DFT results

a substrate-free Hf0.5Zr0.5O2 film with a thickness of 6 cation layers, cut parallel to the (001) plane of the polar Pca21 crystal (polar axis c, Hf and Zr in alternate planes, 1×2 cell, with 2 × (OH⁻ added on the positive face and H⁺ added on the negative face), doped with 1 Sr for Hf and 1 O vacancy per 53 Å² cell, dopants in the outermost cation layer at the polarization's positive face) was studied in r2SCAN+rVV10 (remark: not checked against measurements; includes a lasting rearrangement of the host), where its average effective coordination number of Sr equals 6.8, its mean Sr bond distance equals 2.629 angstrom, its average q_Bader(Sr) equals 1.66 e, its nearest oxygen vacancy–strontium distance equals 1.59 angstrom and its average change in host bond vectors far from the dopant sites equals 0.01 angstrom.